Formula; Case; Theory; Remark; Result
amorphous Ga-Zn oxide (Ga:Zn = 1:1); Ga atom (bonded to 4 O at 1.82 to 1.93 Å), defect-free, quenched sample 1; HSE06 on r2SCAN geometries; "such values missed their lab check; a learned potential made the glass"; C_Q(⁷¹Ga) -24.1 MHz
amorphous InGaZnO₄ (a-InGaZnO₄); "Ga atom (bonded to 5 O; 3.94 Å from the defect) at an O vacancy holding one H (charge +1; as H on metal; the missing O was bonded to 2 In and 1 Ga; nearest metals Ga at 1.9 Å, In at 2.1 Å, In at 2.7 Å, In at 3.5 Å and In at 3.6 Å)"; LAK on r2SCAN geometries; "such values missed their lab check; a learned potential made the glass"; C_Q(⁷¹Ga) -13.5 MHz
amorphous multicomponent oxide with In, Ga and Zn cations in a mole ratio of 1:3:2; "Ga atom (bonded to 4 O; 3.29 Å from the defect) at interstitial H (charge +1; as a hydroxyl; nearest metals Ga at 2.3 Å, Zn at 2.4 Å, Ga at 3.3 Å, Zn at 3.3 Å and Zn at 3.4 Å)"; HSE06 on r2SCAN geometries; "such values missed their lab check; a learned potential made the glass"; C_Q(⁷¹Ga) -19.2 MHz
amorphous multicomponent oxide with In, Ga and Zn cations in a mole ratio of 4:1:1; "Ga atom (bonded to 5 O; 3.95 Å from the defect) at an O vacancy holding one H (charge +1; as H on metal; the missing O was bonded to 3 In and 1 Ga; nearest metals In at 2.1 Å, Ga at 2.2 Å, In at 2.3 Å, In at 2.7 Å and Zn at 3.0 Å)"; LAK on r2SCAN geometries; "such values missed their lab check; a learned potential made the glass"; C_Q(⁷¹Ga) 10.1 MHz
amorphous Ga₂O₃ (a-Ga₂O₃); Ga atom (bonded to 5 O at 1.86 to 2.24 Å), sample 4, generated by quenching, no defect introduced; LAK on r2SCAN geometries; "such values missed their lab check; a learned potential made the glass"; C_Q(⁷¹Ga) -17.6 MHz
a-InGaO (In:Ga = 2:1); "Ga atom (bonded to 5 O; 3.36 Å from the defect) at interstitial H (charge +1; as a hydroxyl; nearest metals In at 2.6 Å, In at 2.6 Å, In at 2.9 Å, In at 3.2 Å and Ga at 3.4 Å)"; HSE06 on r2SCAN geometries; "such values missed their lab check; a learned potential made the glass"; C_Q(⁷¹Ga) 9.0 MHz
amorphous In-Ga oxide (In:Ga = 1:1); "Ga atom (bonded to 4 O; 3.04 Å from the defect) at an O vacancy holding two H (charge 0; as two H on metals; the missing O was bonded to 2 In and 1 Ga; nearest metals Ga at 1.9 Å, In at 2.1 Å, In at 2.2 Å, Ga at 3.6 Å and In at 3.7 Å)"; LAK on r2SCAN geometries; "such values missed their lab check; a learned potential made the glass; the sign means little, as η is near 1"; C_Q(⁷¹Ga) 17.8 MHz
amorphous multicomponent oxide with In, Ga and Zn cations in a mole ratio of 2:2:1; Ga atom (bonded to 5 O at 1.86 to 2.06 Å) (the highest in coupling of 3 such), sample 5, generated by quenching, no defect introduced; HSE06 on r2SCAN geometries; "such values missed their lab check; a learned potential made the glass"; C_Q(⁷¹Ga) 3.2 MHz
amorphous multicomponent oxide with In, Ga and Zn cations in a mole ratio of 1:3:6; "Ga atom (bonded to 4 O; to 5 O without the defect; 2.26 Å from the defect) at an O vacancy holding one H (charge +1; as H on metal; the missing O was bonded to 2 Ga and 2 Zn; nearest metals Ga at 1.8 Å, Ga at 2.3 Å, Zn at 2.3 Å, Zn at 2.5 Å and Zn at 3.2 Å)"; HSE06 on r2SCAN geometries; "such values missed their lab check; a learned potential made the glass"; C_Q(⁷¹Ga) 11.0 MHz
a-GaZnO (Ga:Zn = 5:1); Ga atom (bonded to 5 O at 1.89 to 1.97 Å) (the lower in coupling of 2 such), sample 1, generated by quenching, no defect introduced; r2SCAN with semicore states; "such values missed their lab check; a learned potential made the glass"; C_Q(⁷¹Ga) 12.6 MHz
amorphous In-Ga-Zn oxide (In:Ga:Zn = 3:2:1); Ga atom (bonded to 6 O at 1.94 to 2.06 Å), defect-free, quenched sample 2; HSE06 on r2SCAN geometries; "such values missed their lab check; a learned potential made the glass"; C_Q(⁷¹Ga) 7.2 MHz
a-InGaO (In:Ga = 1:5); Ga atom (bonded to 5 O at 1.85 to 2.19 Å), sample 1, generated by quenching, no defect introduced; LAK on r2SCAN geometries; "such values missed their lab check; a learned potential made the glass"; C_Q(⁷¹Ga) 12.6 MHz
amorphous multicomponent oxide with In, Ga and Zn cations in a mole ratio of 4:2:3; "Ga atom (bonded to 4 O; 2.62 Å from the defect) at interstitial H (charge +1; as a hydroxyl; nearest metals Zn at 2.4 Å, Zn at 2.5 Å, Ga at 2.6 Å, In at 2.7 Å and In at 2.8 Å)"; LAK on r2SCAN geometries; "such values missed their lab check; a learned potential made the glass"; C_Q(⁷¹Ga) 9.7 MHz
amorphous multicomponent oxide with In, Ga and Zn cations in a mole ratio of 2:3:1; "Ga atom (neighbours O at 1.79, 1.80, 1.87 and 1.91 Å; nearest metal Zn at 2.93 Å; 2.42 Å from the defect) at interstitial H (charge +1; as a hydroxyl; nearest metals Ga at 2.4 Å, Ga at 2.5 Å, Ga at 2.8 Å, Ga at 2.8 Å and In at 3.2 Å)"; DFT (r2SCAN); "such values missed their lab check; a learned potential made the glass"; "C_Q(⁷¹Ga) 25.5 MHz; electric field gradient asymmetry parameter 0.36"
a-GaZnO (Ga:Zn = 1:2); Ga atom (bonded to 4 O at 1.80 to 1.90 Å) (the lower in coupling of 2 such), sample 1, generated by quenching, no defect introduced; r2SCAN with semicore states; "such values missed their lab check; a learned potential made the glass"; C_Q(⁷¹Ga) 16.7 MHz
amorphous In-Ga-Zn oxide (In:Ga:Zn = 3:1:2); "Ga atom (bonded to 4 O; 3.89 Å from the defect) (the lower in coupling of 2 such) at an O vacancy holding two H (charge 0; as two H on metals; the missing O was bonded to 4 In; nearest metals In at 1.9 Å, In at 2.2 Å, In at 2.4 Å, In at 2.4 Å and Ga at 3.4 Å)"; LAK on r2SCAN geometries; "such values missed their lab check; a learned potential made the glass"; C_Q(⁷¹Ga) -12.7 MHz
amorphous multicomponent oxide with In, Ga and Zn cations in a mole ratio of 1:2:1; "Ga atom (bonded to 4 O; 3.44 Å from the defect) at an O vacancy holding one H (charge -1; as H on metal; the missing O was bonded to 1 In, 2 Ga and 1 Zn; nearest metals Ga at 1.6 Å, In at 1.8 Å, Ga at 2.1 Å, Zn at 2.6 Å and Zn at 3.6 Å)"; HSE06 on r2SCAN geometries; "such values missed their lab check; a learned potential made the glass; metals trap two of the electrons, and in HSE06 such forms are almost never as stable as charge +1"; C_Q(⁷¹Ga) -25.1 MHz